Relaxed structures from a DFT study of the aqueous equilibrium [Zn(C5H7O2)(H2O)4]⁺ ⇌ [Zn(C5H7O2)(OH)(H2O)3] + H⁺; ligand, in any protonation state: acetylacetonate

They can include metastable forms and fragments. Learned potentials proposed many of the starting structures.

A dissolved species (5 C, 12 H, 5 O and 1 Zn atoms, singlet), relaxed in B3LYP-D4 in a continuum of water:
23
pbc="F F F"
Zn 0.381 -1.564 -0.187
C -2.54 1.078 1.705
C -1.286 0.628 0.996
O -1.164 -0.63 0.815
C -0.347 1.599 0.587
C 0.868 1.354 -0.079
C 1.764 2.516 -0.424
O 1.302 0.2 -0.432
H -2.574 2.164 1.854
H -2.606 0.571 2.682
H -3.419 0.763 1.118
H -0.581 2.638 0.815
H 2.747 2.369 0.053
H 1.347 3.48 -0.104
H 1.933 2.534 -1.513
O 0.831 -3.056 0.946
O 1.867 -2.281 -1.72
O -0.995 -1.916 -1.777
H 0.282 -3.043 1.743
H 2.339 -3.069 -1.408
H -1.913 -2.033 -1.484
H -0.794 -2.69 -2.329
H 2.558 -1.612 -1.854

A dissolved species with 12 outer waters (5 C, 36 H, 17 O and 1 Zn atoms, singlet), relaxed in B3LYP-D4 in a continuum of water:
59
pbc="F F F"
Zn 0.365 0.057 0.448
C -1.45 3.181 2.94
C -0.554 2.547 1.908
O -0.52 1.267 1.896
C 0.184 3.368 1.035
C 1.078 2.917 0.044
C 1.815 3.925 -0.799
O 1.327 1.691 -0.22
H -1.42 4.277 2.907
H -1.15 2.836 3.943
H -2.486 2.839 2.779
H 0.069 4.445 1.148
H 2.898 3.728 -0.741
H 1.613 4.96 -0.494
H 1.52 3.793 -1.853
O 0.51 -1.543 1.599
O 1.569 -0.914 -1.101
O -1.403 -0.189 -0.623
H -0.338 -1.645 2.058
H 1.546 -1.887 -0.968
H -2.176 -0.275 0.009
H -1.377 -1.069 -1.096
H 2.52 -0.629 -1.126
O -3.431 -0.686 1.04
H -3.523 -1.621 0.744
H -3.018 -0.713 1.935
O -1.342 -2.634 -1.732
H -1.11 -2.524 -2.687
H -0.558 -3.034 -1.288
O 0.738 0.174 -3.483
H 0.991 -0.26 -2.632
H 0.028 0.81 -3.225
O -0.412 -1.709 5.141
H -0.535 -2.67 5.115
H 0.47 -1.555 4.717
O -3.484 -3.222 -0.091
H -4.292 -3.434 -0.58
H -2.795 -3.074 -0.78
O -0.613 -2.081 -4.321
H -0.146 -1.231 -4.127
H -1.359 -1.837 -4.89
O 3.125 1.565 -3.504
H 3.584 1.421 -4.346
H 2.254 1.108 -3.602
O 0.813 -3.382 -0.212
H 1.231 -4.201 0.092
H 0.69 -2.78 0.596
O -2.134 -0.294 3.441
H -1.515 0.311 2.965
H -1.562 -0.846 4.02
O 4.049 0.112 -1.366
H 3.824 0.646 -2.169
H 4.728 -0.515 -1.659
O 1.911 -1.153 3.781
H 2.586 -1.843 3.849
H 1.451 -1.311 2.895
O -1.265 1.808 -2.497
H -2.068 1.843 -3.037
H -1.45 1.135 -1.799
